First-principles data

Task: estimate the a collision-limit estimate on r²SCAN-D4//PBE0-D3(BJ) result for the gas-phase reaction V(NtBu)(OtBu)3 → V(NtBu)(OtBu)2 + OtBu (remark: not checked against measurements).
Answer: upper-bound log10 k(p→∞) at 200 °C, with k in s⁻¹ -18.9, upper-bound log10 k(p→∞) at 300 °C, with k in s⁻¹ -11.8 and upper-bound log10 k(p→∞) at 400 °C, with k in s⁻¹ -6.8